DFT results

Al₆N₂P₃As (P3m1) by HSE06 → computed E_gap 0.2 eV
Hf3SSe2Te3 (P3m1), -0.8% biaxial strain in the (0001) plane by r2SCAN+rVV10 → computed E_gap 0.0 eV
MgLa2CoC (P4/mmm), at 2 GPa by HSE06 → computed E_gap 0.0 eV
Mn₂PtAl₃ (Pmmm), spins up-down-up-down by PBEsol → computed E_gap 0.0 eV